With optB88-vdW//rev-vdW-DF2, we obtain for *CH3C(CH2)N → *CH2C(CH2)N + *H on NiAl(100) (Al-terminated) (remark: not checked against measurements) a reaction energy (each species adsorbed separately) of -1.01 eV.
With rev-vdW-DF2, we obtain for Ir(cyclo-CCHCHCHCH)(C2H4)2* → Ir(C2H4)2* + cyclo-CCHCHCHCH* on Ir(100) (remark: this method puts whole depositions too far uphill; an adsorbate's ring lies on the surface, and has nearly left its metal; a bond is so stretched that an adsorbate may be little more than its pieces) a reaction energy (each species adsorbed separately) of -0.08 eV.